DFT results

Compound	Space group	Case	Functional	Remark	Result
ZnMg₇O₈	Pmmm, no. 47	-	revTPSS	-	computed band gap 3.9 eV
SrBi2S6	P-31m	+2% uniaxial strain along [1-100]	PBEsol	-	lowest optical phonon at the zone centre (negative if imaginary) -27.93 cm⁻¹
NiCu₂SiO₄	P2/m, no. 10	-0.8% uniaxial strain parallel to [001]	PBE0	-	largest spin moment on one atom 1.710 μB; energy relative to the unstrained cell 0.559 meV/atom; uniaxial stress, positive in tension -2.190 GPa
Li₃ClI₂	Imm2, no. 44	+1.5% (001) biaxial strain	HSE06	-	computed smallest direct gap 5.300 eV
InAlPSb	Pmm2	-	B3PW91	-	computed band gap 1.2 eV
Sn₃CdZnO₈	Cm, no. 8	+0.5% uniaxial strain parallel to [010]	PBEsol+D3(BJ)	-	volume 13 Å³/atom
Pt₂Nb₃Ta₃	Pmm2, no. 25	-	PBEsol	-	formation energy -0.4 eV/atom
SrCu2Cd	R-3m	-	MACE-MPA-0 (machine-learned potential)	without LO-TO splitting	highest zone-center phonon 176 cm-1